Computed values

We ran HSE06 on TiBi in P213 and found that its Poisson's ratio from the Hill-averaged bulk and shear moduli is 0.323, its longitudinal sound speed in the polycrystalline material is 3.912 km/s, its aggregate shear-wave velocity V_S is 2.002 km/s and its Θ_D (elastic) is 241.6 K.
We ran PBEsol on Nb6NiAg in Pm-3 and found that its Poisson's ratio from the Hill-averaged bulk and shear moduli is 0.322, its longitudinal sound speed in the polycrystalline material is 5.676 km/s, its aggregate shear-wave velocity V_S is 2.911 km/s and its Θ_D (elastic) is 380.2 K.
When cubic HgIn₂O₄ in Fd-3m, No. 227 is calculated with PBEsol, the Poisson's ratio from the Hill-averaged bulk and shear moduli is 0.371, the longitudinal sound speed in the polycrystalline material is 4.775 km/s, the aggregate shear-wave velocity V_S is 2.165 km/s and the Θ_D (elastic) is 300.2 K.
When pyrite-type PtP₂ is calculated with r2SCAN, the Poisson's ratio from the Hill-averaged bulk and shear moduli is 0.219, the longitudinal sound speed in the polycrystalline material is 6.378 km/s, the aggregate shear-wave velocity V_S is 3.827 km/s and the Θ_D (elastic) is 504.3 K.
We ran LDA on cubic LiBa₂O₆Br in Fm-3m, No. 225 and found that its Poisson's ratio from the Hill-averaged bulk and shear moduli is 0.258, its longitudinal sound speed in the polycrystalline material is 5.599 km/s, its aggregate shear-wave velocity V_S is 3.199 km/s and its Θ_D (elastic) is 455.9 K.
When cubic NbOs₃ in Pm-3m, No. 221 is calculated with r2SCAN, the Poisson's ratio from the Hill-averaged bulk and shear moduli is 0.278, the longitudinal sound speed in the polycrystalline material is 5.627 km/s, the aggregate shear-wave velocity V_S is 3.121 km/s and the Θ_D (elastic) is 420.6 K.
When orthorhombic Fe₂Mn in Immm, No. 71 is calculated with PBEsol (remark: not the ground state; doubtful), the Poisson's ratio from the Hill-averaged bulk and shear moduli is 0.196, the longitudinal sound speed in the polycrystalline material is 6.628 km/s, the aggregate shear-wave velocity V_S is 4.075 km/s and the Θ_D (elastic) is 614.6 K.
We ran PBEsol on cubic Zr₃NbN in Pm-3m, No. 221 and found that its Poisson's ratio from the Hill-averaged bulk and shear moduli is 0.280, its longitudinal sound speed in the polycrystalline material is 6.190 km/s, its aggregate shear-wave velocity V_S is 3.421 km/s and its Θ_D (elastic) is 435.7 K.
We ran vdW-DF3-opt2 on cubic KHgBr₃ in Pm-3m, No. 221 and found that its Poisson's ratio from the Hill-averaged bulk and shear moduli is 0.368, its longitudinal sound speed in the polycrystalline material is 2.881 km/s, its aggregate shear-wave velocity V_S is 1.315 km/s and its Θ_D (elastic) is 136.2 K.
We ran BLYP on cubic MgSr in Pm-3m, No. 221 (remark: doubtful) and found that its Poisson's ratio from the Hill-averaged bulk and shear moduli is 0.232.
We ran PBEsol on Cs2NaInCl6 in Fm-3m and found that its Poisson's ratio from the Hill-averaged bulk and shear moduli is 0.268, its longitudinal sound speed in the polycrystalline material is 3.256 km/s, its aggregate shear-wave velocity V_S is 1.834 km/s and its Θ_D (elastic) is 197.9 K.
We ran r2SCAN on cubic LiNbRuGe in F-43m, No. 216 (on the lattice of LiNbRuSi) and found that its Poisson's ratio from the Hill-averaged bulk and shear moduli is 0.307, its longitudinal sound speed in the polycrystalline material is 6.303 km/s, its aggregate shear-wave velocity V_S is 3.324 km/s and its Θ_D (elastic) is 463.0 K.
We ran vdW-DF-cx on cubic Cs₂LiInCl₆ in Fm-3m, No. 225 and found that its Poisson's ratio from the Hill-averaged bulk and shear moduli is 0.240, its longitudinal sound speed in the polycrystalline material is 3.586 km/s, its aggregate shear-wave velocity V_S is 2.096 km/s and its Θ_D (elastic) is 230.2 K.
When cubic Ru₁₁Si₅ in Pm-3m, No. 221 (on the lattice of Fe11Si5) is calculated with r2SCAN, the Poisson's ratio from the Hill-averaged bulk and shear moduli is 0.420.
We ran LDA on trigonal NaCrSe₂ in P-3m1, No. 164 and found that its Poisson's ratio from the Hill-averaged bulk and shear moduli is 0.261, its longitudinal sound speed in the polycrystalline material is 4.558 km/s, its aggregate shear-wave velocity V_S is 2.592 km/s and its Θ_D (elastic) is 319.1 K.
When cubic LiVPtZn in F-43m, No. 216 is calculated with r2SCAN, the Poisson's ratio from the Hill-averaged bulk and shear moduli is 0.303, the longitudinal sound speed in the polycrystalline material is 5.029 km/s, the aggregate shear-wave velocity V_S is 2.675 km/s and the Θ_D (elastic) is 375.4 K.
We ran r2SCAN on VAu2 in Immm (remark: not the ground state; doubtful: it relaxed to a cell whose proportions differ from the given one's by over 8%) and found that its Poisson's ratio from the Hill-averaged bulk and shear moduli is 0.360, its longitudinal sound speed in the polycrystalline material is 3.623 km/s, its aggregate shear-wave velocity V_S is 1.693 km/s and its Θ_D (elastic) is 221.9 K.
When cubic CaTiIrAl in F-43m, No. 216 is calculated with LDA, the Poisson's ratio from the Hill-averaged bulk and shear moduli is 0.325, the longitudinal sound speed in the polycrystalline material is 5.198 km/s, the aggregate shear-wave velocity V_S is 2.644 km/s and the Θ_D (elastic) is 350.4 K.
When cubic Ca₂AlNbO₆ in Fm-3m, No. 225 (on the lattice of Sr2AlNbO6) is calculated with BEEF-vdW, the Poisson's ratio from the Hill-averaged bulk and shear moduli is 0.238, the longitudinal sound speed in the polycrystalline material is 8.001 km/s, the aggregate shear-wave velocity V_S is 4.689 km/s and the Θ_D (elastic) is 672.8 K.
When cubic V₃PtN in Pm-3m, No. 221 is calculated with r2SCAN, the Poisson's ratio from the Hill-averaged bulk and shear moduli is 0.302, the longitudinal sound speed in the polycrystalline material is 6.544 km/s, the aggregate shear-wave velocity V_S is 3.482 km/s and the Θ_D (elastic) is 506.6 K.
We ran r2SCAN on cubic ScIr₂Al in Fm-3m, No. 225 and found that its Poisson's ratio from the Hill-averaged bulk and shear moduli is 0.264, its longitudinal sound speed in the polycrystalline material is 5.427 km/s, its aggregate shear-wave velocity V_S is 3.076 km/s and its Θ_D (elastic) is 413.3 K.
When TiPtPb in F-43m is calculated with LDA, the Poisson's ratio from the Hill-averaged bulk and shear moduli is 0.352, the longitudinal sound speed in the polycrystalline material is 4.106 km/s, the aggregate shear-wave velocity V_S is 1.964 km/s and the Θ_D (elastic) is 242.8 K.
When V7Ir in Im-3m is calculated with r2SCAN, the Poisson's ratio from the Hill-averaged bulk and shear moduli is 0.419, the longitudinal sound speed in the polycrystalline material is 5.662 km/s, the aggregate shear-wave velocity V_S is 2.111 km/s and the Θ_D (elastic) is 301.7 K.
We ran PBEsol on cubic Ba₂UCrO₆ in Fm-3m, No. 225 and found that its Poisson's ratio from the Hill-averaged bulk and shear moduli is 0.286, its longitudinal sound speed in the polycrystalline material is 5.755 km/s, its aggregate shear-wave velocity V_S is 3.152 km/s and its Θ_D (elastic) is 434.3 K.
We ran LDA on Heusler ZrRu₂Sn and found that its Poisson's ratio from the Hill-averaged bulk and shear moduli is 0.282, its longitudinal sound speed in the polycrystalline material is 5.959 km/s, its aggregate shear-wave velocity V_S is 3.281 km/s and its Θ_D (elastic) is 430.4 K.
When cubic Rb₃CoH₆ in Fm-3m, No. 225 is calculated with N12, the Poisson's ratio from the Hill-averaged bulk and shear moduli is 0.248, the longitudinal sound speed in the polycrystalline material is 3.405 km/s, the aggregate shear-wave velocity V_S is 1.970 km/s and the Θ_D (elastic) is 262.2 K.
When rock salt TiC in Fm-3m, No. 225 is calculated with BLYP, the Poisson's ratio from the Hill-averaged bulk and shear moduli is 0.208, the longitudinal sound speed in the polycrystalline material is 9.797 km/s, the aggregate shear-wave velocity V_S is 5.948 km/s and the Θ_D (elastic) is 890.9 K. Experimentally, it has a Poisson's ratio of 0.19 (bulk value), a longitudinal speed of sound of 10.03 km/s (298 K), a transverse speed of sound of 6.1 km/s (ceramic, 96% dense, pulse-echo ultrasonic) and a Debye temperature of 845 K (calorimetric, per gram-atom of alloy, low-temperature heat capacity).
We ran r2SCAN on Na2PdNiH6 in P-3m1 (remark: doubtful) and found that its Poisson's ratio from the Hill-averaged bulk and shear moduli is 0.323.
When cubic Cr₇Ge in Pm-3, No. 200 is calculated with r2SCAN, the Poisson's ratio from the Hill-averaged bulk and shear moduli is 0.303, the longitudinal sound speed in the polycrystalline material is 7.294 km/s, the aggregate shear-wave velocity V_S is 3.876 km/s and the Θ_D (elastic) is 568.8 K.
When cubic Cs₂MnFeC₆N₆ in Fm-3m, No. 225 is calculated with r2SCAN, the Poisson's ratio from the Hill-averaged bulk and shear moduli is 0.382, the longitudinal sound speed in the polycrystalline material is 4.898 km/s, the aggregate shear-wave velocity V_S is 2.143 km/s and the Θ_D (elastic) is 274.8 K.
When orthorhombic NiPd₃ in Cmmm, No. 65 is calculated with r2SCAN, the Poisson's ratio from the Hill-averaged bulk and shear moduli is 0.331, the longitudinal sound speed in the polycrystalline material is 4.923 km/s, the aggregate shear-wave velocity V_S is 2.477 km/s and the Θ_D (elastic) is 341.9 K.
When MnWN2 in P63/mmc is calculated with PBEsol, the Poisson's ratio from the Hill-averaged bulk and shear moduli is 0.249, the longitudinal sound speed in the polycrystalline material is 6.850 km/s, the aggregate shear-wave velocity V_S is 3.959 km/s and the Θ_D (elastic) is 624.8 K.